Simulation summary

1. CdMgTe4Zn2 (Cm, No. 8): DD-r2SCANH with spin-orbit coupling calculated electronic band gap 2.09 eV
2. AgSbSe (Pnma, No. 62): HSE06 calculated electronic band gap 0.61 eV
3. Ga4GeHg2P8Si (Pm, No. 6): HSE06 calculated electronic band gap 1.93 eV
4. As2BaGe2 (P42mc, No. 105): HSE06 calculated electronic band gap 0.71 eV
5. CaNbO2F (Ama2): r2SCAN calculated electronic band gap 1.91 eV
6. NaCaBrCl4 (Pnma): HSEsol calculated electronic band gap 3.70 eV
7. CaNa2Nb2O8Ta2 (Pbcm, No. 57): r2SCAN calculated electronic band gap 1.67 eV
8. O12Sr9Y2 (Cmmm, No. 65): r2SCAN+rVV10 calculated electronic band gap 3.57 eV